Within DFT (r2SCAN), CaBa₃Si₂ (space group Ibam, no. 72) is found to have a nearest-neighbour Ca–Si distance of 3.09 angstrom and a nearest-neighbour Ba–Si distance of 3.26 angstrom.
ZnLa₆Ge₂S₁₄ (space group P3, no. 143) was studied in DFT (r2SCAN), where its DOS effective mass m_d* of the conduction band equals 1.6 m_0, its conduction-band effective DOS at 300 K equals 5.2e+19 cm^-3, its energy difference between the first and second conduction bands equals 0.28 eV, its m_h* equals 1.5 m_0, its m_h* (DOS) equals 1.7 m_0 and its VB effective density of states at 300 K equals 5.3e+19 cm^-3.
Sr2CeCu2Se5 (space group C2/m) was studied in hybrid DFT (HSE06), where its calculated smallest direct gap equals 1.29 eV, its calculated band gap with SOC equals 0.95 eV and its calculated SOC-corrected minimum direct gap equals 1.17 eV.
Within r2SCAN+rVV10 shifted to the HSE06 gap, C10H16Cl2N4O8 (space group P-1) is found to have a n(589 nm) at 45° from the b axis of 1.56, a refractive index (589 nm, 43° from c) of 1.72 and an index of refraction at 589 nm along a principal axis tilted 45° from a of 1.73.
Within DFT (r2SCAN), La₂NSe (space group R3̄m, no. 166) is found to have a volume per atom of 23 Å^3/atom.
Within r2SCAN+rVV10, In₃Te (space group Imma, no. 74) is found to have an average In Bader charge of 0.24 e and an average Te Bader charge of -0.72 e.
ErDyO₂S (space group P3m1, no. 156) was studied in DFT (r2SCAN), where its electron eff. mass (ab plane) equals 0.61 m_0 and its electron effective mass along the c axis equals 0.82 m_0.
Within DFT (r2SCAN), SnNiPt₂ (space group I4/mmm, no. 139) is found to have a Fermi-level density of states g(E_F) in the presence of SOC of 0.41 per eV per atom.